Simulation summary

PET-OMat-S (machine-learned potential) predicts that Ga6In2N (space group Fm-3m) (remark: without LO-TO splitting) has a maximum zone-center phonon frequency (no LO-TO splitting) of 129 cm-1.

MACE-MPA-0 (machine-learned potential) predicts that WTiRb$_{2}$N$_{4}$ (space group I$\bar{4}$, no. 82) (remark: without LO-TO splitting) has a maximum zone-center phonon frequency (no LO-TO splitting) of 995 cm-1.

HSE06+D3 gives COTe (space group R3m, no. 160) (remark: doubtful: the differences between the cells may be largely numerical noise or rounding; without LO-TO splitting) a maximum zone-center phonon frequency (no LO-TO splitting) of 2035 cm-1.

DFT-HSE06 gives PbGa$_{2}$Y$_{3}$Ge (space group Cm, no. 8) (remark: without LO-TO splitting) a maximum zone-center phonon frequency (no LO-TO splitting) of 255 cm-1.